Simulation summary

Crystal, Symmetry, Theory, Result
NiSe2Br, "C2/m, #12", r2SCAN+rVV10, imaginary part of the interband dielectric function at 3 eV 8.0; imaginary part of the interband dielectric function at 5 eV 4.4
La2RhAgC, "P4/mmm, #123", DFT-r2SCAN, imaginary part of the interband dielectric function at 0.5 eV 38; imaginary part of the interband dielectric function at 0.75 eV 21; imaginary part of the interband dielectric function at 1 eV 19; imaginary part of the interband dielectric function at 1.25 eV 18; imaginary part of the interband dielectric function at 1.5 eV 19; imaginary part of the interband dielectric function at 2 eV 18
Mg2Pd3Al2, "R-3m, #166", DFT-r2SCAN, imaginary part of the interband dielectric function at 0.5 eV 54; imaginary part of the interband dielectric function at 0.75 eV 37; imaginary part of the interband dielectric function at 1 eV 34; imaginary part of the interband dielectric function at 1.25 eV 29; imaginary part of the interband dielectric function at 1.5 eV 26; imaginary part of the interband dielectric function at 2 eV 11
YRhPtZn, "F-43m, #216", DFT-r2SCAN, imaginary part of the interband dielectric function at 3 eV 10; imaginary part of the interband dielectric function at 5 eV 7.3
Ni2SnTe2, "P6_3/mmc, #194", r2SCAN+rVV10, imaginary part of the interband dielectric function at 0.5 eV 59; imaginary part of the interband dielectric function at 0.75 eV 51; imaginary part of the interband dielectric function at 1 eV 30; imaginary part of the interband dielectric function at 1.25 eV 22; imaginary part of the interband dielectric function at 1.5 eV 25; imaginary part of the interband dielectric function at 2 eV 14
Hg2NbF6, P-31m, r2SCAN+rVV10, imaginary part of the interband dielectric function at 3 eV 4.1; imaginary part of the interband dielectric function at 5 eV 1.0
NaZn13-type BaCu13, -, DFT-r2SCAN, imaginary part of the interband dielectric function at 3 eV 9.9; imaginary part of the interband dielectric function at 5 eV 3.2
Cs2RbSnSb2, Ibam, r2SCAN+rVV10, imaginary part of the interband dielectric function at 0.5 eV 0.27; imaginary part of the interband dielectric function at 0.75 eV 0.11; imaginary part of the interband dielectric function at 1 eV 2.0; imaginary part of the interband dielectric function at 1.25 eV 6.6; imaginary part of the interband dielectric function at 1.5 eV 5.8; imaginary part of the interband dielectric function at 2 eV 4.9